PtNiCu2Al6 [P3m1], In substituting for Al (site 6 of 6), 1 in 24 by PET-MAD-S 1.6 (machine-learned potential) -> ΔE$_{sub}$ 0.74 eV
Pd$_4$Pt$_4$Mg [I4/mmm] by vdW-DF2 -> N(E) within ~0.4 eV of E$_F$ 1.204 states/eV per atom
Fe2P-type Pd$_2$Ge by r²SCAN -> cell parameter a 6.675 Å, cell length c 3.508 Å; vs measured: a = 6.712, c = 3.408 Å (Fe2P type)
Sr4HgPb2 [R-3m], Ge substituting for Pb, 1 in 8 by PBEsol -> ΔE$_{sub}$ 0.12 eV
Si$_4$CGe$_3$ [P-4m2], P at the Ge position (site 1 of 2), 1 in 12 by GFN1-xTB (tight binding) -> N(E) within ~0.4 eV of E$_F$ 0.174 states/eV per atom
TiSnSe4 [P2/c], sheet, 2 layers by MGGAC -> E$_{vac}$ − E$_{CBM}$ 5.65 eV
Cd6SSeTe4 [Cm, monoclinic], neutral cadmium vacancy defect (Vac_Cd) (site 2 of 6), 24-atom cell, from the pure elements by SCAN+rVV10 (remark: doubtful: it includes the strain energy of another functional's geometry) -> formation enthalpy 2.63 eV
Ni9SiSb2 [P4/mmm], neutral Sb vacancy, 48-atom cell by r²SCAN -> N(E) within ~0.4 eV of E$_F$ 0.711 states/eV per atom
SrMg2Rh2 [I4/mmm] by r²SCAN -> N(E) within ~0.4 eV of E$_F$ 0.457 states/eV per atom
InLaMgSr [F-43m] by PBEsol -> N(E) within ~0.2 eV of E$_F$ 0.699 states/eV per atom, Fermi-surface average of v$_F$ 3.026 10⁵ m/s, G$_{VRH}$ 21.28 GPa, Hill-averaged Young's modulus 53.28 GPa, C$_{11}$ 49.93 GPa, C$_{12}$ 28.68 GPa
SnPd$_4$BaP$_2$ [P4/mmm], neutral missing P atom, 32-atom cell by r²SCAN -> average outward breathing displacement of the defect's nearest neighbours -0.052 Å, largest displacement magnitude among host-lattice atoms 0.089 Å
Mg2Hg3Zn2Te7 [Cm] by HSE06 -> computed largest gap near E$_F$ 1.289 eV, computed E$_{gap}$ (HOMO-LUMO) 1.289 eV
In$_3$Au$_8$ [C2/m], Ag at the In position (next to 11 Au and 1 In), 1 in 9 by r²SCAN -> N(E) within ~0.4 eV of E$_F$ 0.267 states/eV per atom
Ga$_2$In$_2$IrSr [Pmma], neutral missing Ir atom, 24-atom cell by r2SCAN+SOC -> N(E) within ~0.4 eV of E$_F$ 0.286 states/eV per atom
TaNb3Ni16Al4 [P-43m] by HSE06 (remark: doubtful: the cell and its end members may not have kept one structure) -> alloy formation enthalpy from the F-43m parent compounds NbNi$_4$Al and TaNi$_4$Al -0.482 meV per atom
Ga$_3$InMgBa [P3m1] by HSE06 (remark: doubtful: it includes the strain energy of another functional's geometry) -> formation enthalpy -0.33 eV per atom
ordered Hf$_{0.25}$Ti$_{0.25}$Zr$_{0.5}$S$_2$ [C2] by LC-ωPBE -> median ħω of optical transitions 10.68 eV
dolomite-type MgSrC$_2$O$_6$, Ge at the C position, 1 in 8 by DSH -> computed largest gap near E$_F$ 8.643 eV, computed E$_{gap}$ (HOMO-LUMO) 8.643 eV
FeNi$_3$ [P4/mmm], Mn at the Ni position (next to 12 Ni), 1 in 24 by r2SCAN+rVV10 (remark: doubtful: it includes the strain energy of another functional's geometry) -> ΔE$_{sub}$ -0.79 eV
(0 0 1) NbTiSc$_2$Ge$_2$ surface [P-4m2], 7.3 Å film by TASK -> vacuum work function 1.94 eV
Ga$_6$PdBa [P4/mmm], neutral Pd antisite on the Ga site (next to 3 Ga and 2 Pd), 32-atom cell by PBEsol -> N(E) within ~0.4 eV of E$_F$ 0.359 states/eV per atom
Ir$_2$Yb [Fd-3m] by r2SCAN-L -> formation enthalpy -0.74 eV per atom
(10-10) TiPo surface [P6$_3$/mmc], 9.7 Å film by r²SCAN -> N(E) within ~0.2 eV of E$_F$ 0.990 states/eV per atom
BeHgGeSe4 [I-4] by HSE06 -> computed largest gap near E$_F$ 1.737 eV, computed E$_{gap}$ (HOMO-LUMO) 1.737 eV